When MnCo3Ga8 in P4/mmm is calculated with r2SCAN, the heat of formation is -0.19 eV/atom.
When Li4MgMnN4 in I-42m is calculated with r²SCANh, the heat of formation is -0.39 eV/atom.
When Ta3N2 in P63/mmc is calculated with r2SCAN, the heat of formation is -1.01 eV/atom.
When Fe2MnSn in Cmcm is calculated with r2SCAN, the heat of formation is 0.04 eV/atom.
When BaCuScTe3 in Cmcm is calculated with r²SCAN+rVV10, the heat of formation is -1.37 eV/atom.
We ran r²SCAN+rVV10 on FrCsPtSb2 in Cmcm and found that its heat of formation is -0.59 eV/atom.
When Zr9Nb11Si16 in P-1 (spin-unpolarized) is calculated with r2SCAN, the heat of formation is -0.93 eV/atom.
When VWCu2 in P4/nmm is calculated with r2SCAN, the heat of formation is -0.01 eV/atom.
We ran r2SCAN on Mg6As in P4/mmm and found that its heat of formation is -0.11 eV/atom.
When LaNbO in P4/nmm is calculated with r2SCAN, the heat of formation is -1.98 eV/atom.
We ran r²SCAN+rVV10 on KCuTe in P63/mmc and found that its heat of formation is -0.69 eV/atom.
When CuFeO(AsO4) in Pnma is calculated with r2SCAN, the heat of formation is -1.29 eV/atom.